Simulation summary

Cu2SnTe3 in Cm, #8 was studied in DFT (LDA), where its density of states within about 0.4 eV of the Fermi level equals 0.216 states/eV per atom.